Calculated properties

At the ωB97X-D3(BJ) level, gaseous [(LiI)2]⁺ (doublet, rearranged, cation of: lithium iodide dimer) shows a separation between the lithium atoms of 3.729 Å and a distance between the closest pair of lithium and iodine atoms of 2.614 Å.